bare Mo(110) versus amorphous Si3N4 with 4.3 NH2 and 4.3 NH per nm², initial uptake of tricarbonyl(cycloheptatriene)molybdenum after the inhibitor pyridine (100 Pa; a layer with a one-molecule gap in each cell wherever it stays), p_precursor = 10 Pa by transition-state theory on rev-vdW-DF2//r²SCAN+rVV10 (no better than guessing on published processes) (remark: this method missed its lab check on sticking probabilities; first steps on ideal surfaces, not a film's selectivity; one patch of a glass that a learned potential made; the slab has a lower form; this approach missed its lab check on selectivity; uptake on Mo(110) is rough) -> base-10 logarithm of the uptake rate on Mo(110) relative to Si3N4 at 150 °C -2.7, base-10 logarithm of the uptake rate on Mo(110) relative to Si3N4 at 250 °C -2.5, base-10 logarithm of the uptake rate on Mo(110) relative to Si3N4 at 350 °C -2.4